Computed values

Tl2VSCl5 in I4mm, tetragonal
functional: PET-MAD-S 1.6 (machine-learned potential)
remark: without LO-TO splitting
highest optical phonon frequency at Γ: 526 cm-1

Ge2Sn7C in Imm2, orthorhombic
functional: DFT (LDA)
remark: doubtful: it includes the strain energy of another functional's geometry
formation energy: 0.41 eV/atom